Computed values

Formula	Symmetry	Case	Functional	Result
IrCoNiAl$_{3}$	P3m1, No. 156	Ag substituting for Ni, 1 out of 6	r2SCAN meta-GGA	density of states N(E) averaged over approximately E$_{F}$ ± 0.4 eV 0.258 states/eV per atom; spin polarization near E$_{F}$ 23.74 %; total spin moment m$_{s}$ of the cell 9.111 Bohr magnetons; highest spin magnetic moment among all atomic sites 1.262 Bohr magnetons
Zr2Mo2C3	R3m	-	DFT (PBEsol)	density of states N(E) averaged over approximately E$_{F}$ ± 0.4 eV 0.542 states/eV per atom
Ba2CaReO6	I4/m	V substituting for Re, 1 in 4	rev-vdW-DF2	density of states N(E) averaged over approximately E$_{F}$ ± 0.4 eV 0.340 states/eV per atom
Sc3PtNi2	P4/mmm	Lu substituting for Sc (8-fold site), 1 in 12	DFT-LDA	density of states N(E) averaged over approximately E$_{F}$ ± 0.4 eV 0.673 states/eV per atom
Pt$_{3}$In$_{8}$Ga	Pm$\bar{3}$m, No. 221	Co substituting for Pt, 1 out of 6	HSE06 hybrid DFT	density of states N(E) averaged over approximately E$_{F}$ ± 0.4 eV 0.323 states/eV per atom
MnFe$_{2}$Co$_{2}$Ni$_{7}$	P4/mmm, No. 123	Pt substituting for Co, 1 out of 8	r2SCAN meta-GGA	density of states N(E) averaged over approximately E$_{F}$ ± 0.4 eV 0.572 states/eV per atom; spin polarization near E$_{F}$ -47.75 %; total spin moment m$_{s}$ of the cell 69.22 Bohr magnetons; highest spin magnetic moment among all atomic sites 3.571 Bohr magnetons
B20 PtAl	P2$_{1}$3, No. 198	Mg substituting for Al, dopant: Mg, 6.25%	DFT (PBEsol)	density of states N(E) averaged over approximately E$_{F}$ ± 0.4 eV 0.282 states/eV per atom
HfZr$_{2}$Ti$_{5}$N$_{8}$	R3m, No. 160	-	WC	density of states N(E) averaged over approximately E$_{F}$ ± 0.4 eV 0.400 states/eV per atom
Pt2NiCuAl6	Cm	-	r2SCAN meta-GGA	density of states N(E) averaged over approximately E$_{F}$ ± 0.4 eV 0.191 states/eV per atom
Co$_{3}$Ni	P6$_{3}$/mmc, No. 194	-	DFT (PBEsol)	density of states N(E) averaged over approximately E$_{F}$ ± 0.4 eV 0.831 states/eV per atom; spin polarization near E$_{F}$ -53.37 %; highest spin magnetic moment among all atomic sites 1.691 Bohr magnetons
SbSe	C2/m	neutral Se interstitial, 36-atom cell	rev-vdW-DF2	density of states N(E) averaged over approximately E$_{F}$ ± 0.4 eV 0.215 states/eV per atom
CaMg2Zn9	C2/m	Al substituting for Zn (site 2 of 3), 1 in 27	r2SCAN meta-GGA	density of states N(E) averaged over approximately E$_{F}$ ± 0.4 eV 0.264 states/eV per atom
Al$_{4}$Ta$_{2}$C$_{5}$	C2/m, No. 12	neutral vacancy on the C sublattice (next to 4 Al), calculated in a cell of 33 atoms	rev-vdW-DF2	density of states N(E) averaged over approximately E$_{F}$ ± 0.4 eV 0.131 states/eV per atom
BaAg3In4	P4/mmm	neutral Ag vacancy (5-fold site), 32-atom cell	HSE12	density of states N(E) averaged over approximately E$_{F}$ ± 0.4 eV 0.356 states/eV per atom
V$_{3}$Al	Pm$\bar{3}$n, No. 223	Mo substituting for Al, 1 out of 8	BEEF-vdW	density of states N(E) averaged over approximately E$_{F}$ ± 0.4 eV 1.369 states/eV per atom; total spin moment m$_{s}$ of the cell 0.007 Bohr magnetons; highest spin magnetic moment among all atomic sites 0.000 Bohr magnetons
Ba$_{2}$IrAu	R3m, No. 160	-	r2SCAN meta-GGA	density of states N(E) averaged over approximately E$_{F}$ ± 0.4 eV 0.701 states/eV per atom